DFT results

In2O3 (C2/m) (-2% biaxial strain in the (100) plane) was studied in r2SCAN+D4 (remark: doubtful), where its directionally averaged hole effective mass (harmonic mean) equals 3.084 m0.
Within DFT (LDA), monoclinic ordered In0.25Ga0.5Al0.25P (Pm) is found to have a directionally averaged hole effective mass (harmonic mean) of 0.239 m0.
Within DFT (PBE), orthorhombic TaLaO4 (remark: doubtful) is found to have a directionally averaged hole effective mass (harmonic mean) of 2.829 m0.
stishovite (SiO2) was studied in DFT (PBEsol) (remark: doubtful), where its directionally averaged hole effective mass (harmonic mean) equals 1.223 m0.
Within rev-vdW-DF2, monoclinic ordered MoS0.25Se1.75 (Pm) (+1.5% biaxial strain parallel to (001)) is found to have a directionally averaged hole effective mass (harmonic mean) of 0.874 m0, an energy relative to the unstrained structure of 5.761 meV atom⁻¹ and a half-trace of the in-plane stress tensor (compression negative) of 3.112 GPa.
Within revPBE+D3, monoclinic SnGeSi4O12 (C2) is found to have a directionally averaged hole effective mass (harmonic mean) of 3.140 m0.
tetragonal TiSnBa2O6 (P4mm) (+3% [001]/[100] shear strain) was studied in DFT (r2SCAN) (remark: doubtful), where its directionally averaged hole effective mass (harmonic mean) equals 1.163 m0.
Within DFT (PBEsol), cubic ordered Cd0.5Zn0.5Ga2O4 (F-43m) (remark: doubtful) is found to have a directionally averaged hole effective mass (harmonic mean) of 1.892 m0.
K3Cu3As2 (R-3m) (-1.5% biaxial strain in the (0001) plane) was studied in GLLB-SC, where its directionally averaged hole effective mass (harmonic mean) equals 1.005 m0.
orthorhombic GeZr2O6 (C222) was studied in optB88-vdW (remark: doubtful), where its directionally averaged hole effective mass (harmonic mean) equals 3.284 m0.
A sheet of MoV2O8 (uniaxial strain of +1% parallel to the shortest primitive vector) was studied in DFT (r2SCAN), where its directionally averaged hole effective mass (harmonic mean) equals 5.306 m0, its energy relative to the unstrained structure equals 0.615 meV atom⁻¹ and its uniaxial stress (tension positive) equals 0.615 N/m.
tetragonal AgNaTe (P4/nmm) was studied in DFT (PBEsol), where its directionally averaged hole effective mass (harmonic mean) equals 0.147 m0.
SnSi11 (C2) (on the lattice of GeSi11) was studied in GFN1-xTB (tight binding) (remark: doubtful: the gap is so narrow that the bands may be inverted), where its directionally averaged hole effective mass (harmonic mean) equals 0.274 m0.
orthorhombic NbInPb2O6 (Amm2) (+1% biaxial strain parallel to (100)) was studied in mBJ, where its directionally averaged hole effective mass (harmonic mean) equals 0.901 m0.
Within DFT (PBE), SiCO4 (P4/nbm) is found to have a directionally averaged hole effective mass (harmonic mean) of 1.728 m0.
Within DFT (PBEsol), monoclinic ordered Mg0.5Zn0.5Se0.25Te0.75 (Pm) (+2% biaxial strain parallel to (001)) is found to have a directionally averaged hole effective mass (harmonic mean) of 0.327 m0, an energy relative to the unstrained structure of 5.266 meV atom⁻¹ and a half-trace of the in-plane stress tensor (compression negative) of 1.466 GPa.